Simulation summary

DFT (LDA) gives bilayer 3R-MoSe₂ with stacking sequence AbA-BcB from bottom to top (stacking listed bottom to top, anions in uppercase, symmetric dual-gate doping, electronic temperature 300 K, fixed atomic positions) (remark: not checked against measurements; rough if the carriers fill a light pocket) a Fermi level minus the valence band maximum with 3×10¹³ holes per cm² of -47 meV, a Fermi level minus the valence band maximum with 1×10¹³ holes per cm² of 4 meV, a Fermi level minus the valence band maximum with 0.3×10¹³ holes per cm² of 41 meV, a Fermi level minus the conduction band minimum with 0.3×10¹³ electrons per cm² of -68 meV, a Fermi level minus the conduction band minimum with 1×10¹³ electrons per cm² of -35 meV and a Fermi level minus the conduction band minimum with 3×10¹³ electrons per cm² of 0 meV.
rev-vdW-DF2 gives a 3-layer stack of InSe in AbbA BccB AbbA stacking (stacking listed bottom to top, anions in uppercase, symmetric dual-gate doping, electronic temperature 300 K, fixed atomic positions) (remark: not checked against measurements; rough if the carriers fill a light pocket) a Fermi level minus the valence band maximum with 3×10¹³ holes per cm² of 14 meV, a Fermi level minus the valence band maximum with 1×10¹³ holes per cm² of 51 meV, a Fermi level minus the valence band maximum with 0.3×10¹³ holes per cm² of 85 meV, a Fermi level minus the conduction band minimum with 0.3×10¹³ electrons per cm² of 67 meV, a Fermi level minus the conduction band minimum with 1×10¹³ electrons per cm² of 146 meV and a Fermi level minus the conduction band minimum with 3×10¹³ electrons per cm² of 409 meV.
rev-vdW-DF2 gives AbBcBbA BcCaCcB-stacked bilayer MoSi₂N₄ with parallel layer orientation (stacking listed bottom to top, anions in uppercase, symmetric dual-gate doping, electronic temperature 300 K, fixed atomic positions) (remark: not checked against measurements; rough if the carriers fill a light pocket) a Fermi level minus the valence band maximum with 3×10¹³ holes per cm² of -52 meV, a Fermi level minus the valence band maximum with 1×10¹³ holes per cm² of -3 meV, a Fermi level minus the valence band maximum with 0.3×10¹³ holes per cm² of 36 meV, a Fermi level minus the conduction band minimum with 0.3×10¹³ electrons per cm² of -27 meV, a Fermi level minus the conduction band minimum with 1×10¹³ electrons per cm² of 6 meV and a Fermi level minus the conduction band minimum with 3×10¹³ electrons per cm² of 43 meV.